When a sheet of Ga6TeSe5 is calculated with r2SCAN, the E_f is -0.6 eV per atom. As measured, SnF4 (I4/mmm) has a formation enthalpy of -1188 kJ/mol, or -2.463 eV/atom (298.15 K). We ran PET-MAD-S 1.6+D3(BJ) (machine-learned potential) on SnF₄ [#139] and found that its E_f is -2.7 eV per atom.